Computed values

We ran one-shot HSE06 on r²SCAN+rVV10 orbitals and geometries on a Pca2_1 Hf0.5Zr0.5O2 (111) slab in vacuum (5 cation layers) (polar axis along c, alternating Hf and Zr planes, 1 H2O adsorbed on each surface and 1 H⁺ transferred from the positive to the negative surface per 45 Å² cell) (remark: not checked against measurements; sensitive to the arrangement of H; the k-mesh can miss a band edge) and found that its electron affinity (from the bulk band edge, polarization's positive face) is 1.94 eV and its electron affinity (from the bulk band edge, polarization's negative face) is 1.26 eV.

When a free-standing (111) film of 5 cation layers cut from monoclinic (P21/c) ZrO2 (with 2 H2O taken up on each face per 49 Å² cell) is calculated with one-shot HSE06 on r²SCAN+rVV10 orbitals and geometries (remark: not checked against measurements; sensitive to the arrangement of H; the k-mesh can miss a band edge), the electron affinity (from the bulk band edge, mean of both faces) is 2.28 eV.

When an antipolar o-HfO2 (100) film (Pbca, freestanding, 6 cation layers thick) (indexed using lattice parameters 10.0, 5.2 and 5.0 Å, applied biaxial strain of +3%, nothing adsorbed) is calculated with one-shot HSE06 on r²SCAN+rVV10 orbitals and geometries (remark: not checked against measurements; it may have no barrier to the lower form; only metastable; the k-mesh can miss a band edge), the electron affinity (from the bulk band edge, mean of both faces) is 2.89 eV.